Computed values

Formula	Symmetry	System	Functional	Remark	Result
β-Ga<sub>2</sub>O<sub>3</sub>	C2/m	arsenic at the gallium position, charge +2, on the Ga site with 4 O at 1.84 to 1.87 Å, atom: O with 1 As at 1.71 Å and 2 Ga at 1.93 to 2.13 Å, 1.7 Å from the defect	r2SCAN ΔSCF	such values missed their lab check	core-level O 1s binding-energy shift (relative to the same site in the perfect crystal) 2.17 eV; core-level O 1s binding-energy shift (relative to the mean over O's sites in the perfect crystal) 2.29 eV; initial-state part of the O 1s shift (relative to the same site in the perfect crystal) 2.21 eV; final-state (screening) part of the O 1s shift (relative to the same site in the perfect crystal) -0.04 eV
InGaZnO4	P2/m	Mg on Zn's site next to a vacancy of Ga, Ga and Zn ordered in rows, charge -3, atom: O with 1 Ga at 1.86 Å, 1 Mg at 1.96 Å, 1 Zn at 1.96 Å and 1 In at 2.42 Å, 2.0 Å from the defect	HSE06 ΔSCF on r2SCAN geometries	such values missed their lab check	core-level O 1s binding-energy shift (relative to the same site in the perfect crystal) -1.73 eV; core-level O 1s binding-energy shift (relative to the mean over O's sites in the perfect crystal) -1.67 eV
sinoite (Si<sub>2</sub>N<sub>2</sub>O)	-	antimony at the silicon position, charge -1, atom: O with 1 Si at 1.63 Å and 1 Sb at 2.07 Å, 2.1 Å from the defect	PBEsol ΔSCF on r2SCAN geometries	such values missed their lab check	core-level O 1s binding-energy shift (relative to the perfect crystal) -2.67 eV
simulation model 2 of a non-crystalline HfO<sub>2</sub> layer over non-crystalline SiO<sub>2</sub>	-	O atom (bonded to 1 Si at 1.65 Å and 2 Hf at 2.20 to 2.22 Å; 0.4 Å into the amorphous SiO2 from the interface) in a stack	PBEsol ΔSCF on HSE06 geometries	atoms' shifts narrowly missed their lab check; one small model of the interface; includes this model's interface dipole	core-level O 1s binding-energy shift (relative to the mean line inside the amorphous HfO2) 0.77 eV; initial-state part of the O 1s shift (relative to the mean line inside the amorphous HfO2) 0.13 eV; final-state (screening) part of the O 1s shift (relative to the mean line inside the amorphous HfO2) 0.64 eV
HfO<sub>2</sub>/SiO<sub>2</sub> on s-Si<sub>0.75</sub>Ge<sub>0.25</sub>(001) (pseudomorphic to Si)	-	O atom (bonded to 2 Si at 1.65 to 1.66 Å with an angle of 139°; 2.6 Å from the defect's centre; 2.9 Å into the amorphous SiO2 from the Si0.75Ge0.25/SiO2 interface at the channel's upper face) at an O vacancy (charge 0; 2.2 Å into the amorphous SiO2 from the Si0.75Ge0.25/SiO2 interface at the channel's upper face) in a stack	r2SCAN ΔSCF on HSE06 geometries	atoms' shifts narrowly missed their lab check; one small model of the interface; the alloy is an ordered stand-in	core-level O 1s binding-energy shift (relative to the same atom without the defect) -0.40 eV
amorphous 1:2:1 indium-gallium-zinc oxide	-	O atom (neighbours Ga at 1.83 Å (which has 4 O), Ga at 1.91 Å (4 O), Zn at 2.02 Å (4 O); 2.09 Å from the defect) at an O vacancy holding one H (charge +1; as H on metal; the missing O was bonded to 1 In, 2 Ga and 1 Zn; nearest metals Ga at 1.8 Å, Ga at 2.1 Å, In at 2.2 Å, Zn at 2.4 Å and Zn at 3.6 Å)	r2SCAN ΔSCF	not checked against measurements; a learned potential made the glass; without the cell's charged background, about 0.2 eV higher per unit of positive charge	core-level O 1s binding-energy shift (relative to its element's mean in the defect-free film) -0.01 eV
amorphous Al2O3 on amorphous SiO2	-	O atom (bonded to 3 Al at 1.76 to 1.92 Å; 2.5 Å from the defect's centre; 3.7 Å into the amorphous Al2O3 from the interface) at interstitial H (charge -1; 5.4 Å into the amorphous Al2O3 from the interface) in a stack	r2SCAN ΔSCF on HSE06 geometries	atoms' shifts narrowly missed their lab check; one small model of the interface; includes a wider rearrangement of the stack; atoms move off their sites	core-level O 1s binding-energy shift (relative to the same atom without the defect) -1.39 eV
amorphous Ga-Zn oxide (Ga:Zn = 2:1)	-	O atom (of a hydroxyl; neighbours Ga at 1.94 Å (which has 5 O), Ga at 2.01 Å (5 O); H at 0.983 Å; 0.98 Å from the defect) at interstitial H (charge +1; as a hydroxyl; nearest metals Ga at 2.4 Å, Ga at 2.5 Å, Zn at 2.8 Å, Zn at 2.9 Å and Zn at 3.3 Å)	r2SCAN ΔSCF	a learned potential made the glass; includes a lasting rearrangement of the glass; without the cell's charged background, about 0.2 eV higher per unit of positive charge	core-level O 1s binding-energy shift (relative to its element's mean in the defect-free film) 1.14 eV